crystal; symmetry; functional; remark; net magnetic moment μ [μ_B/atom]; lab value
Mg7Fe2O9; No. 5; r²SCAN+U; -; 0.0; -
MnIn31As31Te; No. 160; r²SCAN+rVV10; -; 0.0; -
α-MnBi; -; r²SCAN+rVV10; -; 1.9; saturation moment per atom = 1.98 μB (0 K)
β-CuGaO2; -; DFT-r2SCAN; -; 0.0; -
BaIr3O6; No. 63; DFT-r2SCAN; the magnetic order is undecided; 0.1; -
Cu5GaRuV6O23; No. 4; r²SCAN+U+rVV10; -; 0.0; -
KCuSe; No. 62; r²SCAN+rVV10; -; 0.0; -
CsHf3B9; No. 164; DFT-r2SCAN; -; 0.0; -
Al2V4O9; P321; DFT-r2SCAN; the magnetic order is undecided; 0.0; -
NaHfO(AsO4); No. 33; DFT-r2SCAN; -; 0.0; -
Sc4InSe6; No. 63; DFT-r2SCAN; -; 0.0; -
TaPt3; P63/mmc; DFT-r2SCAN; -; 0.0; -